| compound | system | functional | remark | mean bond length of Ta [Å] | shortest bond of Ta [Å] | effective coordination number of Ta | largest displacement of Ta from its ideal site [Å] | largest displacement of O from its ideal site [Å] |
|---|---|---|---|---|---|---|---|---|
| Ruddlesden-Popper Sr4Ti3O10 with 2 K for Sr and 2 Ta for Ti in 2 formula units | lowest arrangement found, stress-free, space group C2 | r²SCAN+rVV10 | not checked against measurements; the Ruddlesden-Popper cell can't hold tilts that may lower it | 1.974 | 1.884 | 5.8 | 0.14 | 0.33 |